First-principles data

Q: What does MACE-MPA-0 (machine-learned potential) give for Ga₆N₅P [#8] (+1.5% biaxial strain in the (001) plane)?
A: The cell volume per atom is 13 A^3/atom.

Q: What does DFT-PBEsol give for ordered Hf₀.₅Zr₀.₂₅Ti₀.₂₅O₂ [#3]?
A: The minimum first-shell distance around Ti is 1.956 Å and the distance from Ti to its farthest first-shell neighbor is 2.018 Å.